Sn6H16O4P2 [P-1], +1.5% biaxial strain in the (100) plane
functional: r²SCAN+D3(BJ)
me*: 0.59 m_0